Simulation summary

[B1WC] scheelite-type SrMoO₄, Co atom occupying a Mo lattice site, 25% Co (remark: doubtful: the run may have ended in a false, metastable or unconverged electronic or spin state): theoretical widest gap near the Fermi level = 1.920 eV, theoretical gap between filled and empty levels = 1.920 eV, net spin moment of the cell = 2.998 μB, largest spin moment on one atom = 1.621 μB
[DD-RSH-CAM] alpha-SnF₂ (C2/c), neutral missing Sn atom (3-fold site), 48-atom cell: theoretical widest gap near the Fermi level = 4.995 eV, theoretical gap between filled and empty levels = 4.995 eV